Relaxed structures from a DFT study of interstitial Li at the Lomer edge dislocation in C (Fd-3m)

They can include metastable forms and reference structures, such as a clean host or a free molecule. Learned potentials proposed many of the starting structures, and made any amorphous part.

The defect in the dipole's cell (C560Li, charge -1, net moment 2 μB), relaxed in r2SCAN:
561
Lattice="12.608 -12.6352 -1.2587 12.6073 12.6352 1.2585 0 0 10.0687" pbc="T T T"
C 12.626 -11.262 0.001
C 13.99 -10.376 0.001
C 11.491 -10.318 0.005
C 12.91 -7.662 0.001
C 15.439 -7.693 0.002
C 7.974 -7.572 0
C 10.437 -7.627 0.001
C 11.683 -6.756 0.001
C 14.182 -6.772 0.001
C 16.735 -6.793 0.003
C 9.22 -6.742 0
C 5.481 -4.234 0
C 7.959 -4.233 0
C 10.39 -4.133 0
C 12.849 -4.072 0.001
C 15.381 -4.044 0.005
C 17.969 -4.006 0.019
C 20.613 -3.942 -0.018
C 6.721 -3.435 0
C 4.313 -3.307 0
C 9.128 -3.305 0
C 11.545 -3.191 0
C 14.039 -3.152 0.001
C 16.601 -3.105 0.006
C 22.019 -3.055 -0.011
C 19.236 -3.013 -0.007
C 5.925 -0.849 0
C 7.52 -0.848 0
C 1.004 -0.464 0.001
C 3.506 -0.544 0
C 9.942 -0.544 0
C 12.452 -0.472 0
C 14.981 -0.429 0
C 23.703 -0.402 0.004
C 17.583 -0.333 -0.001
C 21.15 -0.266 -0.01
C 19.28 -2.078 1.246
C 20.926 -1.164 1.242
C 12.484 -12.151 1.258
C 14.072 -9.482 1.258
C 11.575 -9.429 1.258
C 12.873 -8.556 1.258
C 15.409 -8.604 1.258
C 10.405 -8.497 1.258
C 6.72 -5.904 1.258
C 9.218 -5.895 1.258
C 11.68 -5.875 1.259
C 14.178 -5.866 1.26
C 16.732 -5.867 1.264
C 19.315 -5.842 1.258
C 5.468 -5.071 1.258
C 7.971 -5.069 1.258
C 10.428 -5.003 1.258
C 12.896 -4.968 1.259
C 15.424 -4.954 1.261
C 18.001 -4.923 1.264
C 6.721 -2.626 1.258
C 4.38 -2.44 1.258
C 9.063 -2.438 1.258
C 11.457 -2.297 1.258
C 13.961 -2.256 1.259
C 16.554 -2.193 1.26
C 22.088 -2.17 1.254
C 5.638 -1.676 1.258
C 7.806 -1.675 1.258
C 3.322 -1.433 1.258
C 10.123 -1.432 1.258
C 12.593 -1.36 1.259
C 15.123 -1.314 1.259
C 23.544 -1.293 1.258
C 17.756 -1.202 1.259
C 5.173 1.191 1.258
C 8.272 1.193 1.258
C 2.545 1.314 1.259
C 10.905 1.314 1.258
C 13.44 1.361 1.258
C 15.919 1.425 1.257
C 22.774 1.46 1.264
C 18.254 1.655 1.253
C 20.431 1.673 1.256
C 6.722 2.078 1.258
C 3.979 2.186 1.258
C 9.464 2.19 1.258
C 12.067 2.258 1.258
C 14.581 2.295 1.258
C 16.989 2.422 1.256
C 21.691 2.445 1.26
C 19.336 2.613 1.256
C 5.42 4.905 1.259
C 8.01 4.914 1.258
C 10.6 4.957 1.257
C 13.141 4.97 1.258
C 15.618 4.996 1.258
C 18.077 5.058 1.258
C 6.712 5.853 1.258
C 9.29 5.869 1.256
C 11.859 5.871 1.257
C 14.366 5.873 1.258
C 16.83 5.887 1.258
C 19.328 5.895 1.258
C 15.657 8.5 1.258
C 10.639 8.618 1.255
C 13.192 8.568 1.259
C 14.503 9.446 1.258
C 12.002 9.497 1.257
C 12.626 -11.262 2.515
C 13.99 -10.377 2.515
C 11.49 -10.318 2.511
C 12.91 -7.662 2.516
C 15.439 -7.694 2.516
C 7.974 -7.572 2.516
C 10.437 -7.628 2.515
C 11.684 -6.756 2.516
C 14.182 -6.773 2.516
C 16.735 -6.793 2.516
C 9.22 -6.742 2.516
C 5.481 -4.234 2.517
C 7.959 -4.233 2.517
C 10.391 -4.133 2.517
C 12.853 -4.071 2.517
C 15.392 -4.04 2.516
C 17.99 -3.982 2.516
C 20.627 -3.952 2.516
C 6.72 -3.435 2.517
C 4.312 -3.307 2.517
C 9.129 -3.305 2.517
C 11.548 -3.19 2.517
C 14.047 -3.151 2.516
C 16.624 -3.097 2.516
C 22.012 -3.072 2.516
C 19.306 -2.99 2.516
C 5.924 -0.849 2.517
C 7.52 -0.848 2.517
C 0.996 -0.467 2.517
C 3.503 -0.544 2.517
C 9.943 -0.544 2.517
C 12.454 -0.472 2.517
C 14.987 -0.428 2.517
C 23.684 -0.411 2.516
C 17.597 -0.323 2.517
C 21.076 -0.304 2.516
C 5.004 0.312 2.517
C 8.441 0.314 2.517
C 2.403 0.429 2.517
C 11.045 0.429 2.517
C 13.579 0.474 2.517
C 16.097 0.539 2.517
C 22.589 0.568 2.516
C 18.538 0.831 2.516
C 20.147 0.845 2.516
C 6.721 3.003 2.517
C 4.043 3.09 2.517
C 9.397 3.096 2.517
C 11.982 3.154 2.516
C 14.492 3.188 2.517
C 16.921 3.291 2.517
C 21.749 3.309 2.516
C 19.332 3.422 2.517
C 5.407 3.972 2.517
C 8.03 3.98 2.516
C 10.634 4.043 2.516
C 13.183 4.073 2.516
C 15.655 4.124 2.517
C 18.091 4.221 2.517
C 20.571 4.227 2.517
C 16.829 6.736 2.517
C 9.289 6.8 2.514
C 11.859 6.78 2.516
C 14.367 6.757 2.517
C 15.618 7.629 2.517
C 10.603 7.703 2.515
C 13.146 7.67 2.517
C 8.001 7.753 2.51
C 14.593 10.339 2.517
C 12.087 10.39 2.517
C 13.462 11.281 2.517
C 12.491 -12.149 3.772
C 14.072 -9.482 3.774
C 11.577 -9.427 3.771
C 12.873 -8.556 3.772
C 15.409 -8.604 3.774
C 10.407 -8.494 3.773
C 6.72 -5.904 3.775
C 9.219 -5.895 3.775
C 11.68 -5.875 3.774
C 14.178 -5.866 3.773
C 16.732 -5.867 3.769
C 19.315 -5.842 3.775
C 5.469 -5.071 3.775
C 7.972 -5.069 3.775
C 10.428 -5.003 3.775
C 12.896 -4.968 3.774
C 15.424 -4.954 3.772
C 18.001 -4.923 3.769
C 6.721 -2.626 3.775
C 4.38 -2.44 3.775
C 9.063 -2.439 3.775
C 11.457 -2.297 3.775
C 13.961 -2.256 3.774
C 16.554 -2.193 3.773
C 22.088 -2.17 3.779
C 19.28 -2.078 3.787
C 5.638 -1.676 3.775
C 7.806 -1.675 3.775
C 3.322 -1.433 3.775
C 10.123 -1.432 3.775
C 12.593 -1.36 3.775
C 15.123 -1.314 3.774
C 23.544 -1.293 3.775
C 17.756 -1.202 3.774
C 20.926 -1.164 3.791
C 5.173 1.191 3.775
C 8.273 1.193 3.775
C 2.545 1.314 3.775
C 10.905 1.314 3.775
C 13.44 1.361 3.775
C 15.919 1.425 3.776
C 22.774 1.46 3.769
C 18.253 1.655 3.78
C 20.431 1.673 3.777
C 6.722 2.078 3.775
C 3.979 2.185 3.775
C 9.464 2.19 3.775
C 12.067 2.258 3.775
C 14.581 2.295 3.775
C 16.989 2.422 3.777
C 21.691 2.445 3.773
C 19.336 2.613 3.777
C 5.42 4.905 3.775
C 8.011 4.914 3.775
C 10.6 4.957 3.775
C 13.141 4.97 3.775
C 15.618 4.996 3.775
C 18.077 5.058 3.775
C 6.714 5.854 3.775
C 9.29 5.869 3.775
C 11.858 5.871 3.775
C 14.366 5.873 3.775
C 16.83 5.887 3.775
C 19.328 5.895 3.775
C 15.655 8.5 3.775
C 10.638 8.614 3.775
C 13.189 8.567 3.775
C 14.499 9.445 3.775
C 11.995 9.495 3.775
C 12.633 -11.259 5.031
C 13.992 -10.375 5.033
C 11.498 -10.312 5.027
C 12.909 -7.663 5.032
C 15.439 -7.693 5.031
C 7.975 -7.571 5.033
C 10.438 -7.627 5.032
C 11.684 -6.756 5.033
C 14.181 -6.773 5.032
C 16.735 -6.793 5.03
C 9.221 -6.741 5.033
C 5.481 -4.234 5.034
C 7.959 -4.233 5.033
C 10.39 -4.133 5.033
C 12.849 -4.073 5.032
C 15.381 -4.044 5.028
C 17.969 -4.006 5.014
C 6.721 -3.435 5.034
C 4.313 -3.307 5.034
C 9.128 -3.305 5.033
C 11.545 -3.191 5.033
C 14.039 -3.153 5.032
C 16.601 -3.105 5.027
C 22.019 -3.055 5.044
C 19.236 -3.013 5.04
C 5.925 -0.849 5.034
C 7.52 -0.848 5.034
C 1.004 -0.464 5.032
C 3.506 -0.544 5.033
C 9.942 -0.544 5.034
C 12.452 -0.472 5.033
C 14.98 -0.43 5.033
C 23.703 -0.402 5.029
C 17.583 -0.333 5.034
C 21.15 -0.266 5.043
C 5.005 0.312 5.033
C 8.441 0.314 5.034
C 2.406 0.429 5.033
C 11.045 0.428 5.033
C 13.578 0.473 5.033
C 16.096 0.534 5.033
C 22.612 0.589 5.014
C 18.544 0.816 5.042
C 20.168 0.847 5.04
C 6.721 3.003 5.034
C 4.044 3.09 5.033
C 9.398 3.096 5.034
C 11.982 3.154 5.034
C 14.492 3.187 5.034
C 16.922 3.291 5.035
C 21.753 3.313 5.03
C 19.333 3.425 5.034
C 5.407 3.972 5.033
C 8.03 3.979 5.034
C 10.634 4.043 5.034
C 13.183 4.072 5.034
C 15.655 4.124 5.035
C 18.091 4.222 5.034
C 20.573 4.229 5.033
C 16.829 6.736 5.033
C 9.289 6.8 5.037
C 11.859 6.78 5.034
C 14.366 6.757 5.034
C 15.618 7.629 5.033
C 10.603 7.703 5.036
C 13.146 7.67 5.034
C 8.001 7.753 5.04
C 14.593 10.339 5.033
C 12.087 10.39 5.033
C 13.462 11.281 5.033
C 20.613 -3.942 5.051
C 12.501 -12.147 6.292
C 14.073 -9.481 6.292
C 11.578 -9.427 6.292
C 12.874 -8.556 6.292
C 15.41 -8.603 6.292
C 10.409 -8.493 6.292
C 6.72 -5.904 6.292
C 9.218 -5.895 6.292
C 11.678 -5.875 6.292
C 14.175 -5.867 6.29
C 16.727 -5.872 6.286
C 19.309 -5.845 6.293
C 5.469 -5.071 6.292
C 7.972 -5.069 6.292
C 10.428 -5.003 6.292
C 12.893 -4.969 6.291
C 15.419 -4.956 6.289
C 17.988 -4.935 6.285
C 6.722 -2.626 6.292
C 4.383 -2.44 6.292
C 9.062 -2.439 6.292
C 11.451 -2.297 6.292
C 13.942 -2.256 6.291
C 16.491 -2.199 6.289
C 19.002 -2.193 6.279
C 22.162 -2.131 6.296
C 5.639 -1.676 6.292
C 7.806 -1.676 6.292
C 3.327 -1.433 6.292
C 10.121 -1.433 6.292
C 12.585 -1.362 6.292
C 15.099 -1.321 6.29
C 17.687 -1.254 6.281
C 23.59 -1.291 6.291
C 21.171 -1.038 6.305
C 5.174 1.191 6.292
C 8.272 1.192 6.292
C 2.548 1.315 6.292
C 10.905 1.314 6.292
C 13.44 1.36 6.292
C 15.919 1.423 6.292
C 22.794 1.478 6.283
C 18.259 1.651 6.294
C 20.443 1.689 6.29
C 6.722 2.077 6.292
C 3.98 2.185 6.292
C 9.464 2.19 6.292
C 12.067 2.258 6.292
C 14.582 2.294 6.292
C 16.991 2.42 6.294
C 21.702 2.456 6.288
C 19.339 2.617 6.294
C 5.42 4.905 6.291
C 8.01 4.914 6.293
C 10.6 4.957 6.293
C 13.141 4.97 6.293
C 15.618 4.996 6.292
C 18.077 5.059 6.292
C 6.712 5.853 6.293
C 9.29 5.869 6.294
C 11.859 5.871 6.293
C 14.366 5.873 6.292
C 16.83 5.888 6.292
C 19.328 5.896 6.292
C 15.657 8.5 6.292
C 10.639 8.618 6.295
C 13.192 8.568 6.291
C 14.503 9.446 6.292
C 12.002 9.497 6.293
C 12.633 -11.258 7.553
C 13.993 -10.375 7.552
C 11.498 -10.312 7.558
C 12.909 -7.662 7.552
C 15.44 -7.693 7.551
C 7.975 -7.571 7.551
C 10.438 -7.627 7.552
C 11.684 -6.756 7.551
C 14.181 -6.772 7.551
C 16.735 -6.792 7.551
C 9.221 -6.741 7.551
C 5.482 -4.234 7.551
C 7.959 -4.233 7.551
C 10.388 -4.134 7.551
C 12.844 -4.073 7.551
C 15.369 -4.047 7.551
C 17.94 -4.033 7.551
C 20.596 -3.936 7.551
C 6.721 -3.435 7.551
C 4.314 -3.307 7.551
C 9.127 -3.305 7.551
C 11.542 -3.191 7.551
C 14.03 -3.154 7.551
C 16.577 -3.112 7.551
C 19.149 -3.048 7.551
C 22.028 -3.039 7.551
Li 19.61 -0.99 7.551
C 5.925 -0.849 7.551
C 7.521 -0.848 7.551
C 1.014 -0.462 7.551
C 3.51 -0.543 7.551
C 9.941 -0.544 7.551
C 12.449 -0.472 7.551
C 14.973 -0.432 7.551
C 23.732 -0.391 7.551
C 17.552 -0.339 7.551
C 21.294 -0.193 7.551
C 5.006 0.312 7.551
C 8.441 0.314 7.551
C 2.409 0.429 7.551
C 11.044 0.428 7.551
C 13.576 0.472 7.551
C 16.09 0.531 7.551
C 22.656 0.622 7.551
C 18.53 0.82 7.551
C 20.225 0.882 7.551
C 6.72 3.003 7.551
C 4.044 3.09 7.551
C 9.397 3.096 7.551
C 11.983 3.153 7.551
C 14.492 3.187 7.551
C 16.922 3.291 7.551
C 21.756 3.316 7.551
C 19.334 3.427 7.551
C 5.406 3.972 7.551
C 8.03 3.979 7.551
C 10.634 4.042 7.551
C 13.183 4.072 7.551
C 15.655 4.124 7.551
C 18.091 4.223 7.551
C 20.574 4.231 7.551
C 16.829 6.736 7.551
C 9.287 6.802 7.554
C 11.859 6.781 7.552
C 14.367 6.758 7.551
C 15.619 7.629 7.551
C 10.603 7.706 7.553
C 13.147 7.671 7.551
C 7.995 7.756 7.557
C 14.603 10.341 7.55
C 12.119 10.397 7.55
C 13.477 11.282 7.55
C 12.491 -12.149 8.812
C 14.073 -9.481 8.811
C 11.578 -9.427 8.814
C 12.874 -8.555 8.812
C 15.41 -8.603 8.811
C 10.408 -8.494 8.812
C 6.72 -5.904 8.81
C 9.218 -5.895 8.81
C 11.678 -5.875 8.81
C 14.175 -5.867 8.811
C 16.728 -5.871 8.816
C 19.309 -5.845 8.809
C 5.469 -5.071 8.81
C 7.971 -5.069 8.81
C 10.427 -5.003 8.81
C 12.893 -4.969 8.811
C 15.419 -4.956 8.812
C 17.988 -4.935 8.816
C 6.722 -2.626 8.81
C 4.383 -2.44 8.81
C 9.062 -2.439 8.81
C 11.452 -2.297 8.81
C 13.942 -2.256 8.811
C 16.491 -2.199 8.813
C 19.002 -2.194 8.823
C 22.162 -2.13 8.806
C 5.639 -1.676 8.81
C 7.806 -1.676 8.81
C 3.327 -1.433 8.81
C 10.121 -1.433 8.81
C 12.586 -1.362 8.81
C 15.099 -1.321 8.811
C 17.687 -1.254 8.82
C 23.59 -1.291 8.81
C 21.171 -1.038 8.797
C 5.174 1.191 8.81
C 8.272 1.192 8.81
C 2.548 1.315 8.81
C 10.905 1.313 8.81
C 13.44 1.36 8.81
C 15.919 1.423 8.81
C 22.794 1.478 8.819
C 18.259 1.651 8.808
C 20.443 1.689 8.812
C 6.721 2.077 8.81
C 3.98 2.186 8.81
C 9.464 2.19 8.81
C 12.067 2.258 8.81
C 14.582 2.294 8.809
C 16.991 2.42 8.808
C 21.702 2.456 8.813
C 19.339 2.617 8.808
C 5.419 4.904 8.81
C 8.01 4.914 8.81
C 10.6 4.957 8.81
C 13.141 4.97 8.809
C 15.618 4.996 8.809
C 18.077 5.059 8.809
C 6.71 5.851 8.81
C 9.29 5.869 8.81
C 11.859 5.871 8.809
C 14.366 5.874 8.809
C 16.83 5.888 8.809
C 19.328 5.896 8.81
C 15.658 8.5 8.809
C 10.64 8.622 8.81
C 13.195 8.568 8.81
C 14.506 9.446 8.809
C 12.01 9.501 8.81
C 5.005 0.313 10.068
C 8.441 0.314 10.068
C 2.406 0.429 10.069
C 11.045 0.428 10.068
C 13.578 0.473 10.069
C 16.096 0.534 10.069
C 22.612 0.589 10.087
C 18.544 0.816 10.06
C 20.168 0.847 10.061
C 6.72 3.003 10.068
C 4.044 3.09 10.069
C 9.397 3.096 10.068
C 11.982 3.154 10.068
C 14.492 3.187 10.068
C 16.922 3.291 10.067
C 21.753 3.313 10.071
C 19.333 3.425 10.068
C 5.406 3.972 10.069
C 8.03 3.979 10.068
C 10.634 4.042 10.068
C 13.183 4.072 10.068
C 15.655 4.124 10.067
C 18.091 4.222 10.068
C 20.573 4.229 10.069
C 16.829 6.736 10.068
C 9.287 6.802 10.065
C 11.859 6.781 10.067
C 14.367 6.758 10.068
C 15.619 7.629 10.068
C 10.603 7.706 10.066
C 13.147 7.671 10.068
C 7.995 7.756 10.062
C 14.603 10.341 10.069
C 12.119 10.397 10.069
C 13.477 11.282 10.069
